wurtzite aluminum nitride (space group P63mc), substitutional B on the Al site paired with substitutional Hf on the Al site, charge 0, spin 1/2, about C1 symmetry, nucleus: Al with 4 N at 1.89 to 1.90 Å, 5.33 Å from the atom with the most spin
functional: r²SCAN on HSE06 geometries
remark: the isotropic part lacks core polarization
a_iso(²⁷Al): 40.5 MHz
axial part b of the aluminum-27 hyperfine interaction (A∥ = A_iso + 2b): 1.74 MHz

sapphire (aluminium oxide), substitutional C on the O site paired with substitutional Ga on the Al site, charge -1, spin 1/2, about C1 symmetry, nucleus: Al with 5 O at 1.87 to 2.08 Å and 1 C at 1.97 Å, 1.97 Å from the atom with the most spin
functional: HSE06
remark: the isotropic part lacks core polarization
a_iso(²⁷Al): 79.5 MHz
axial part b of the aluminum-27 hyperfine interaction (A∥ = A_iso + 2b): 8.08 MHz